monoclinic zirconium(IV) oxide, tellurium at the oxygen position, charge 0, on the O site with 3 Zr at 2.05 to 2.16 Å, atom: Zr with 7 O at 2.04 to 2.37 Å and 1 Te at 3.37 Å, 3.4 Å from the defect | PBEsol ΔSCF on r2SCAN geometries (remark: such values missed their lab check, which had only other elements) | Zr 3d core-level binding energy shift from the defect-free crystal: 0.13 eV
amorphous ZrO$_{2}$ sandwiched between TiN(001) electrodes with 5.2 additional O atoms/nm², Zr atom (bonded to 7 O at 1.99 to 2.79 Å; bonded to the added O; 3.6 Å into the amorphous ZrO2 from the electrode's outer plane) at interstitial O (1.7 Å into the amorphous ZrO2 from the electrode's outer plane) in a stack | LAK ΔSCF on r2SCAN geometries (remark: atoms' shifts narrowly missed their lab check; one small model of the interface; includes a wider rearrangement of the stack; atoms move off their sites; the shift's zero is unsure by a few tenths of an eV) | Zr 3d binding energy minus its average over sites 3 to 5.5 Å from the metal in amorphous ZrO$_{2}$ without the defect: -0.51 eV
Pt(111)/amorphous ZrO$_{2}$/Pt(111) stack, Zr atom (bonded to 7 O at 2.06 to 2.40 Å; 4.8 Å into the amorphous ZrO2 from the electrode's outer plane) in a stack | LAK ΔSCF on r2SCAN geometries (remark: atoms' shifts narrowly missed their lab check; one small model of the interface; the shift's zero is unsure by a few tenths of an eV) | Zr 3d binding energy shift relative to the average in amorphous ZrO$_{2}$ at 3 to 5.5 Å from the metal: 0.11 eV
zircon-type ZrSiO$_{4}$, aluminum at the silicon position, charge -1, atom: Zr with 8 O at 2.14 to 2.30 Å, 3.0 Å from the defect | PBEsol ΔSCF on r2SCAN geometries (remark: such values missed their lab check, which had only other elements) | Zr 3d core-level binding energy shift from the defect-free crystal: -0.44 eV
α-quartz silicon(IV) oxide [P3$_{2}$21], zirconium at the silicon position complexed with fluorine at the oxygen position, charge -1, atom: Zr with 3 O at 1.96 to 2.01 Å and 1 F at 1.99 Å, part of the defect | HSE06 ΔSCF on r2SCAN geometries (remark: such values missed their lab check, which had only other elements) | Zr 3d BE shift referenced to the zirconium-on-silicon defect with charge 0: -1.69 eV
orthorhombic Hf0.5Zr0.5O2(100) on amorphous SiO2, Zr atom (bonded to 1 H at 1.99 Å and 7 O at 2.07 to 2.44 Å; bonded to the added H; 3.6 Å into the orthorhombic Hf0.5Zr0.5O2 from the interface) at interstitial H (charge -1; 3.4 Å into the orthorhombic Hf0.5Zr0.5O2 from the interface) in a stack | PBEsol ΔSCF on HSE06 geometries (remark: atoms' shifts narrowly missed their lab check; one small model of the interface; the alloy is an ordered stand-in) | Zr 3d BE shift vs. the same atom without the defect: -0.54 eV | initial-state contribution to the Zr 3d core-level shift relative to the same atom without the defect: -0.39 eV | final-state term of ΔE$_{B}$(Zr 3d) relative to the same atom in the defect-free model: -0.15 eV
(100)-oriented orthorhombic Hf$_{0.5}$Zr$_{0.5}$O$_{2}$ on amorphous Al$_{2}$O$_{3}$, Zr atom (bonded to 7 O at 2.06 to 2.34 Å; 4.1 Å into the orthorhombic Hf0.5Zr0.5O2 from the interface) in a stack | HSE06 ΔSCF (remark: atoms' shifts narrowly missed their lab check; one small model of the interface; the alloy is an ordered stand-in) | ΔBE(Zr 3d) vs. the o-Hf$_{0.5}$Zr$_{0.5}$O$_{2}$ interior mean: 0.18 eV
ordered Hf$_{0.5}$Zr$_{0.5}$O$_{2}$ [Pc], vacancy on the oxygen sublattice, polar orthorhombic phase, Hf and Zr in alternate (001) planes, charge -2, on the O site with 2 Hf at 2.13 to 2.25 Å and 2 Zr at 2.13 to 2.26 Å, atom: Zr with 6 O at 2.09 to 2.51 Å, 2.0 Å from the defect | HSE06 ΔSCF on r2SCAN geometries (remark: such values missed their lab check, which had only other elements; less sure, as charge may have moved towards the hole) | Zr 3d core-level binding energy shift from the defect-free crystal: -3.02 eV